DFT results

We ran HSE06 on V_O near the HfO$_{2}$/GaN(0001) interface (interface 1 between GaN (Ga face, (0001)) and amorphous HfO$_{2}$, 3.3 Å into the HfO$_{2}$, 4 Hf nearest neighbours) (remark: one site in one model; this method missed its lab check) and found that its isotropic Hf-177 hyperfine coupling constant of the atom with the largest spin density, charge state -1 is 199.9 MHz. We ran HSE06+D3(BJ) on an O vacancy near the interface of an amorphous HfO$_{2}$ layer on a WSe$_{2}$ monolayer (site in the amorphous HfO$_{2}$ film, 4.6 Å off interface 1, CN = 4 (Hf)) (remark: one site in one model; this method missed its lab check) and found that its isotropic Hf-177 hyperfine coupling constant of the atom with the largest spin density, charge state +1 is 141.4 MHz.